Relaxed structures from a DFT study of Ga on Al's site next to interstitial Cu in Al2O3 (R-3c)

They can include metastable forms, forms that only their symmetry keeps from distorting, and reference structures, such as a clean host or a free molecule. Many lattices were held, and may come from another functional. Learned potentials proposed many of the starting structures, and made any amorphous part.

A supercell with the defect (75 Al, 1 Cu, 1 Ga and 114 O atoms, net moment 1 μB), relaxed in HSE06:
191
Lattice="4.7596 10.9917 -4.3321 7.1393 -9.6178 -4.3321 -11.8989 -1.374 -4.3321" pbc="T T T"
Al 0.044 -0.005 -11.07
Ga -2.378 1.37 -10.92
Al -0.005 -2.747 -10.591
Al 2.392 1.367 -10.587
O -0.731 -1.255 -9.751
O 1.546 -0.06 -9.762
O 6.219 0.001 -9.752
O -0.927 4.116 -9.751
O -3.1 5.491 -9.762
O -3.106 -5.402 -9.744
O -0.924 -4.124 -9.747
O -3.118 -2.912 -9.742
O 1.649 -2.87 -9.744
O 4.056 -1.27 -9.746
O -3.465 -0.265 -9.722
O -0.415 1.252 -9.721
O 4.04 1.259 -9.75
O 1.703 2.877 -9.743
O -3.257 3.136 -9.721
Al -4.761 -5.496 -8.909
Al -0.005 -5.495 -8.904
Al -2.381 -1.445 -8.903
Al 2.416 -1.401 -8.907
Al 7.134 -1.379 -8.906
Al 4.761 2.746 -8.91
Al -4.821 2.786 -8.903
Al 0.064 2.782 -8.903
Al -2.374 6.915 -8.907
Cu -2.381 1.384 -8.823
Al -4.733 -8.231 -8.458
Al 9.518 -0.03 -8.459
Al -2.386 -4.148 -8.423
Al 2.373 -4.126 -8.422
Al -4.795 -0.065 -8.42
Al 0.074 0.001 -8.419
Al 4.762 -0.003 -8.424
Al 2.406 4.129 -8.423
Al -2.418 4.187 -8.419
Al -4.758 8.247 -8.425
O 10.338 1.449 -7.737
O 7.988 2.688 -7.738
O -3.82 -9.614 -7.604
O -1.642 -8.354 -7.583
O -4.025 -6.762 -7.582
O 0.725 -6.752 -7.591
O -6.213 -5.487 -7.585
O -1.456 -5.501 -7.58
O 3.301 -5.489 -7.591
O -4.032 -4.244 -7.577
O 0.724 -4.233 -7.579
O 5.488 -4.231 -7.588
O -1.652 -2.651 -7.584
O -6.422 -2.643 -7.572
O 3.111 -2.644 -7.585
O 7.866 -2.644 -7.583
O 0.935 -1.385 -7.578
O 5.68 -1.385 -7.592
O 10.436 -1.377 -7.582
O -6.426 -0.117 -7.578
O 3.121 -0.118 -7.572
O 7.864 -0.129 -7.604
O 5.479 1.484 -7.585
O -6.229 2.757 -7.584
O 3.312 2.751 -7.577
O 0.743 4.017 -7.584
O 5.49 4.016 -7.582
O -6.418 5.614 -7.577
O -1.648 5.624 -7.577
O 3.113 5.611 -7.58
O -3.837 6.883 -7.572
O 0.924 6.865 -7.579
O -6.403 8.124 -7.585
O -1.645 8.137 -7.585
O -4.02 9.732 -7.592
O -3.841 -1.4 -7.531
O -1.615 -0.124 -7.531
O -4.061 1.461 -7.53
O 0.754 1.495 -7.53
O -1.463 2.786 -7.529
O -4.051 4.027 -7.53
Al 2.368 -6.859 -6.759
Al -2.372 -6.874 -6.736
Al -7.155 -6.833 -6.738
Al -4.77 -2.765 -6.727
Al 0.001 -2.751 -6.738
Al 9.512 -2.753 -6.736
Al 4.758 -2.747 -6.74
Al 7.115 1.34 -6.739
Al -7.141 1.375 -6.738
Al 2.4 1.373 -6.727
Al -4.769 5.514 -6.727
Al 0.003 5.497 -6.738
Al 4.76 5.505 -6.736
Al -2.379 9.615 -6.74
Al -2.379 1.373 -6.547
Al 2.361 -9.62 -6.267
Al -4.757 -5.501 -6.259
Al -0.001 -5.491 -6.26
Al 4.768 -5.478 -6.267
Al -7.139 -1.368 -6.26
Al 2.375 -1.377 -6.26
Al 7.128 -1.38 -6.255
Al -9.513 2.746 -6.26
Al 4.763 2.752 -6.259
Al -2.374 6.867 -6.26
Al 2.377 6.866 -6.26
Al 7.14 6.883 -6.255
Al -2.388 -1.395 -6.246
Al -4.773 2.766 -6.245
Al 0.023 2.751 -6.245
O 4.031 -9.747 -5.472
O 6.427 -8.124 -5.472
O 3.823 -6.86 -5.472
O 1.628 -8.121 -5.449
O -0.907 -6.859 -5.412
O -3.106 -5.608 -5.415
O 1.649 -5.599 -5.425
O 6.432 -5.593 -5.449
O -5.478 -4.008 -5.412
O -0.731 -4.01 -5.418
O 4.031 -4.012 -5.42
O -3.299 -2.759 -5.403
O 1.453 -2.75 -5.42
O 6.21 -2.754 -5.417
O -8.066 -2.723 -5.414
O -10.249 -1.485 -5.42
O -5.493 -1.487 -5.412
O -0.73 -1.489 -5.412
O 4.012 -1.503 -5.414
O -7.867 0.117 -5.42
O -3.099 0.101 -5.375
O 1.656 0.108 -5.412
O 6.315 0.066 -5.43
O -10.432 1.372 -5.425
O -5.684 1.377 -5.412
O -0.917 1.387 -5.375
O 3.831 1.381 -5.412
O -7.866 2.638 -5.418
O -3.122 2.634 -5.375
O 1.66 2.643 -5.402
O 6.419 2.635 -5.42
O -5.498 4.237 -5.402
O -0.724 4.234 -5.412
O 4.03 4.236 -5.415
O -3.301 5.501 -5.412
O 1.459 5.493 -5.419
O 6.177 5.531 -5.41
O -0.723 6.754 -5.419
O 4.014 6.765 -5.412
O 1.645 8.348 -5.425
O 6.41 8.365 -5.418
O 3.84 9.592 -5.45
Al 4.76 -8.243 -4.749
Al -2.378 -4.127 -4.572
Al 2.379 -4.114 -4.574
Al -9.511 -0.003 -4.575
Al -4.771 -0.007 -4.57
Al 0.012 -0.007 -4.57
Al 4.719 -0.018 -4.575
Al -2.379 4.135 -4.57
Al 2.384 4.126 -4.572
Al 4.762 8.245 -4.577
Al 2.356 -6.854 -4.126
Al -4.752 -2.752 -4.09
Al -0.001 -2.751 -4.094
Al 4.757 -2.749 -4.092
Al -7.141 1.377 -4.094
Al 2.38 1.382 -4.09
Al 0.004 5.496 -4.094
Al 4.74 5.515 -4.091
Al -2.379 1.374 -4.017
O 5.475 -6.889 -3.405
O 3.097 -5.372 -3.272
O 0.917 -4.115 -3.251
O -1.654 -2.866 -3.26
O 3.101 -2.852 -3.26
O -4.036 -1.267 -3.259
O 0.732 -1.263 -3.256
O -6.219 -0.002 -3.256
O 3.295 0.002 -3.253
O 0.736 1.259 -3.258
O 0.93 4.123 -3.259
O -1.451 -0.007 -3.246
O -4.039 1.26 -3.245
O -1.647 2.869 -3.245
O 3.112 2.863 -3.247
O 3.104 5.386 -3.248
Al -2.382 -1.39 -2.427
Al 2.382 -1.372 -2.408
Al 0.015 2.753 -2.427
Al 0.012 -0.016 -1.935
